Calculated properties

With PET-OMat-S (machine-learned potential), we obtain for Mn3Ta4 (I4/mmm) a K_0 of 225 GPa.
Calculations on CH3Cl (Cmc21) (at 6 GPa) with optB88-vdW yield a volume per atom of 9 Å³ per atom.